crystal  space group  system  functional  result
TiSi₂C₃  P3m1, no. 156  -1% [0001] uniaxial strain  r²SCAN  average lateral strain 0.174 %
MgRh5  P-62m  -  PBEsol  mean density of states in a window of roughly ±0.2 eV centred on E_F 1.217 states/eV per atom